First-principles data

Crystal & Symmetry & Case & Method & Result & lab value \\
\hline
Zr$_{3}$Se$_{2}$S$_{4}$ & P$\bar{1}$ & (001) plane strained biaxially by -0.5% & r²SCAN+D3(BJ) & length of lattice vector a 6.387 Å; unit-cell edge length b 6.388 Å; lattice parameter c 7.012 Å; density 4.382 g/cm³; mean distance to the closest neighbouring atom 2.584 Å; shortest Se–neighbor distance in the first coordination shell 2.683 Å & - \\
Lu$_{2}$Mn$_{5}$Zn$_{12}$ & R$\bar{3}$m & - & GGA-PBE & length of lattice vector a 8.799 Å; lattice parameter c 13.20 Å & - \\
rock-salt zirconium carbide & - & at a pressure of 5 GPa & GGA-PBEsol & length of lattice vector a 4.640 Å; density 6.863 g/cm³; mean distance to the closest neighbouring atom 2.320 Å; shortest C–neighbor distance in the first coordination shell 2.320 Å; longest C–X distance (X = first-shell neighbor) 2.320 Å; change in cell volume -2.011 % & ZrC (Fm-3m) at ambient pressure: a = 4.692 Å (before irradiation), density = 6.7 g/cm³ (ceramic, bulk density) \\
KSc$_{2}$AgSe$_{4}$ & P2/m & - & GGA-PBEsol & length of lattice vector a 6.721 Å; unit-cell edge length b 3.857 Å; lattice parameter c 7.140 Å; density 4.962 g/cm³; mean distance to the closest neighbouring atom 2.747 Å; angle β between the conventional lattice vectors a and c 91.66 ° & - \\
Li$_{2}$NiF$_{5}$ & C2/c & - & PBE+U & length of lattice vector a 10.04 Å; unit-cell edge length b 4.933 Å; lattice parameter c 7.252 Å; angle β between the conventional lattice vectors a and c 112.7 ° & - \\
Al$_{3}$AsSb$_{2}$ & I$\bar{4}$m2 & - & r²SCAN & length of lattice vector a 4.257 Å; lattice parameter c 18.02 Å; density 4.062 g/cm³; mean distance to the closest neighbouring atom 2.584 Å & - \\
Sc$_{2}$Hg$_{3}$Sb$_{4}$ & P$\bar{4}$3m & at a pressure of 1 GPa & GGA-PBEsol & length of lattice vector a 6.497 Å; density 7.136 g/cm³; mean distance to the closest neighbouring atom 2.807 Å & - \\
TaSiC2 & P3m1 & +2.25% biaxial strain in the (0001) plane & GGA-PBE & length of lattice vector a 3.294 Å; lattice parameter c 10.87 Å; density 7.578 g/cm³; mean distance to the closest neighbouring atom 1.986 Å; shortest Ta–neighbor distance in the first coordination shell 2.045 Å; longest Ta–X distance (X = first-shell neighbor) 2.174 Å & - \\